{"formula": "Mn2CrNpO8", "sg": "Cmm2", "xc": "r²SCAN+U", "formation energy [eV/atom]": -2.37}
{"formula": "Fe2SbBr8", "sg": "C2/m", "xc": "r²SCAN+U+rVV10 shifted to the HSE06 gap", "refractive index at 589 nm (at 33° from c)": 1.82, "refractive index at 589 nm (along b)": 2.11, "refractive index at 589 nm (at 35° from a)": 2.34}
{"formula": "Ta2CrPt9", "sg": "P4/mmm", "xc": "r²SCAN", "shear modulus [GPa]": 109, "Young's modulus [GPa]": 287, "Poisson ratio": 0.31, "density [g/cm³]": 19.4, "hydrostatic bulk modulus [GPa]": 255, "universal anisotropy index": 0.30}
{"formula": "Tl3AgNp2S6", "sg": "C2/m", "xc": "r²SCAN+rVV10", "mean Bader basin volume (Tl) [Å³]": 28.9, "mean Bader basin volume (Ag) [Å³]": 20.2, "mean Bader basin volume (Np) [Å³]": 19.0, "mean Bader basin volume (S) [Å³]": 26.8}